We ran HISS+SOC on Ni4AuRuSi6 in Pmm2, No. 25 and found that its calculated bandgap is 0.0 eV.
We ran PBEsol on Nb3Si5C8 in P3m1, No. 156 (at 6 gigapascals) and found that its calculated bandgap is 0.0 eV.
When BaMg2AsBi in Cm (Cm order with 61% unlike pairs) is calculated with HSE06, the calculated bandgap is 1.4 eV.
We ran PBEsol+D3 on wurtzite germanium carbide and found that its calculated bandgap is 2.3 eV.